{"formula": "GaMgPd2", "sg": "Fm-3m", "xc": "r2SCAN meta-GGA", "cell volume per atom [A^3/atom]": 14.9}
{"formula": "O6RbTa2Tl", "sg": "Imma", "xc": "r2SCAN meta-GGA", "volumetric mass density [g/cc]": 8.16, "energy relative to the most stable decomposition products [meV per atom]": 6, "atomization energy per atom [eV/atom]": 6.24}
{"formula": "Au2Np", "sg": "P6/mmm", "xc": "r2SCAN meta-GGA", "ΔHf [eV/atom]": -0.65}
{"formula": "V6Au4Al2C3", "sg": "R-3m", "xc": "r2SCAN meta-GGA", "cell volume per atom [A^3/atom]": 13.2}